MgCdSSe (100) (space group Pmn21, no. 31), 8.3 Å thin film / BLYP / VBM depth below vacuum: 5.87 eV